YAgSn3 (Pbcm); r²SCAN; volume: 24.5 Å³/atom
Sc8CP3S3 (R-3m); r²SCAN; volume: 18.7 Å³/atom
CoPd3 (Pmm2); r²SCAN; volume: 14.3 Å³/atom
La4GaSb (C2/c); r²SCAN; volume: 31.5 Å³/atom
Cs3UNp2Se6 (C2/m); r²SCAN+rVV10; volume: 34.1 Å³/atom
ScZr3Al8 (P3m1); r²SCAN; volume: 17.6 Å³/atom
Tl2Cd(TeO3)2 (C2/m); r²SCAN+rVV10; volume: 17.9 Å³/atom
CeCmV2O8 (I-4m2); r²SCAN+U; volume: 14.5 Å³/atom
CaMgCu (P21/c); r²SCAN; volume: 23.0 Å³/atom
Sr2AuIn2 (Amm2); r²SCAN; volume: 29.8 Å³/atom
Ti2Cr4Zn3C3 (C2/c); r²SCAN; volume: 12.0 Å³/atom
MgPd5Ga (P4/mmm); r²SCAN; volume: 15.8 Å³/atom